Calculations on ordered Mo0.5W0.5O3 [P2_1/m, No. 11] (SL with (m, n) = (2, 2)) with r2SCAN yield a mean distance from W to its 5 nearest neighbours of 1.861 Å and a mean distance from Mo to its 5 nearest neighbours of 1.853 Å.